Ca1 O10 P2 V2 [Fdd2], temperature: 600 by HSE06 (remark: without scattering by spins) -> largest principal value of the lattice thermal conductivity tensor at 600 K (HSE06, phonon BTE) 2.54 W/mK, average lattice thermal conductivity without isotope scattering at 600 K from the Boltzmann transport equation using HSE06 2.09 W/mK, κL along a at 600 K (HSE06, BTE) 1.83 W/mK, lattice thermal conductivity along the b axis at 600 K from the Boltzmann transport equation with HSE06 1.91 W/mK, component of the lattice thermal conductivity tensor along c at 600 K (DFT-HSE06, BTE) 2.54 W/mK